K₂SrIn in P4/mmm, no. 123 was studied in mBEEF, where its heat of formation equals 0.10 eV atom⁻¹.
Nb₄CSb₂P in P3̄m1, no. 164 (in the unit cell of Zr₄CSb₂P) was studied in OFR2, where its electronic density of states near the Fermi level (within about 0.2 eV) equals 0.542 states/eV per atom.
Within rVV10, C₂F₄ in P2₁/c, no. 14 (at 2 GPa) is found to have a frequency of the lowest Γ-point optical mode (negative values denote imaginary frequencies) of 72.35 cm^-1.
LiZrRuAs in F4̄3m, no. 216 was studied in SCAN+rVV10, where its cell volume per atom equals 14.7 Å^3/atom.
Ca₂La₄CoNi₃ in Cm, no. 8 (ε_biax = -1% in the (001) plane) was studied in HSE12s, where its electronic density of states near the Fermi level (within about 0.2 eV) equals 0.732 states/eV per atom, its strain energy per atom equals 1.411 meV atom⁻¹ and its average in-plane normal stress (+ tensile, − compressive) equals -0.877 GPa.
TiZn₂ in P6̄2m, no. 189 (in the unit cell of ScZn₂) was studied in r2SCAN, where its average distance from each atom to its closest neighbor equals 2.658 angstrom and its average distance from the Ti site to its 11 nearest neighbors equals 2.921 angstrom.
Within PBEsol, cubic Laves phase TiCr₂ (uniaxial strain ε = +0.5% along [111]) is found to have a calculated Eg of 0.00 eV.
Within PET-MAD-S 1.6+D3(BJ) (machine-learned potential), SnPtS₂Se₂ in C2/m, no. 12 (uniaxial strain ε = +0.8% along [001]) is found to have a strain energy per atom of 0.506 meV atom⁻¹ and an axial stress under uniaxial loading (tensile positive) of 0.905 GPa.
Within r2SCAN, In₅Ga₂P₇ in R3m, no. 160 is found to have a cell volume per atom of 24.2 Å^3/atom.
Within HSE06, MgPt₂Al in P4/mmm, no. 123 (remark: doubtful) is found to have a Fermi velocity averaged over the Fermi surface of 12.25 10⁵ m/s.
Within PBEsol, VWCuPt in Pmmm, no. 47 is found to have a heat of formation of -0.08 eV atom⁻¹.
Within HSE06, MnSnTaS₆ in P3m1, no. 156 is found to have an electronic density of states near the Fermi level (within about 0.2 eV) of 0.228 states/eV per atom, a spin polarization near EF of 33.57 % and a largest on-site spin moment of 3.557 Bohr magnetons.
Within LDA, BaAg₂InSn in I4̄m2, no. 119 is found to have an electronic density of states near the Fermi level (within about 0.2 eV) of 0.555 states/eV per atom.
Within rev-vdW-DF2, Pb₂SnSTeSe in C2, no. 5 is found to have a cell volume per atom of 30.9 Å^3/atom.
Within AM05, Rh₃Ga₂Al in P4/mmm, no. 123 is found to have a heat of formation of -0.85 eV atom⁻¹.
Within mBJ, AlGe₃C₃N in Pm, no. 6 is found to have a conduction-band effective mass of 0.43 m_0.